Calculated properties

We ran r2SCAN+rVV10 on a single Cu adatom on W(110) with Ga in a quarter of its top layer (remark: the added element's arrangement is assumed) and found that its distance to the closest Ga atom at the transition state for the easiest surface hop is 2.36 Å, its vertical distance above the clean surface's outermost atom at the saddle of the minimum-barrier hop is 1.65 Å, its net Bader charge at the saddle point of the lowest-energy hopping path is -0.15 e and its Hirshfeld spin moment (absolute value) of the diffusing adatom at the top of the lowest hopping barrier is 0.00 μ_B.